crystal; system; method; result
second intermediate in the aqueous cleavage of the Ge-Ge bond of Ge(GeH3)(OH)2-GeH3 (a cluster model of germanium) by F⁻; "2 further explicit waters, etchant at 1 mol/L, associative path; at this point: with the bond broken and a new group on the center"; ωB97M-V/SMD//B3LYP-D4; "IAO charge on the central Ge atom 1.37 e; net atomic charge of the leaving Ge from IAO population analysis -0.40 e; Wiberg bond index of the newly formed Ge–F bond 0.57"
second TS of NH3-promoted hydrolytic Ge–Si bond scission in aqueous GeH2(OH)-SiH3 (a molecular model of SiGe); "3 further explicit waters, etchant at 1 mol/L, direct path with no adduct; at this point: H transfer"; ωB97M-V/SMD//B3LYP-D4; "IAO charge on the central Ge atom 1.14 e; net atomic charge of the leaving Si from IAO population analysis -0.04 e"